Computed values

## Ti(NH3)F* → Ti(NH2)F* + H* on N/Ti-terminated TiN(100)
rev-vdW-DF2 results
d(N–H) at the transition state for the bond being cleaved: 1.34 Å
rigid-slab imaginary frequency at the first-order saddle point, given as a positive number: 1356 cm^-1
net adsorbate charge at the transition state from Bader analysis: 0.31 e
E_ZPE(TS) − E_ZPE(IS): -0.16 eV

## splitting of adsorbed Ta(NH3)Cl3 into adsorbed Ta(NH2)Cl3 and one hydrogen adatom on the nitrogen-terminated (10-11) plane of epsilon-phase TaN
rev-vdW-DF2 results
remark: further bonds break past the saddle
d(N–H) at the transition state for the bond being cleaved: 1.26 Å
rigid-slab imaginary frequency at the first-order saddle point, given as a positive number: 1004 cm^-1
net adsorbate charge at the transition state from Bader analysis: -0.36 e
E_ZPE(TS) − E_ZPE(IS): -0.14 eV

## NHN* dissociation to N2* and H* on the Mo/N termination of β-Mo2N(001)
rev-vdW-DF2 results
d(N–H) at the transition state for the bond being cleaved: 1.50 Å
rigid-slab imaginary frequency at the first-order saddle point, given as a positive number: 1148 cm^-1
net adsorbate charge at the transition state from Bader analysis: -1.25 e
E_ZPE(TS) − E_ZPE(IS): -0.17 eV